With PET-MAD-S 1.6 (machine-learned potential), we obtain for Ag2CdSiSTe3 [Cm, #8] (Cm order with 67% unlike pairs) a cell volume per atom of 29.0 Å³/atom.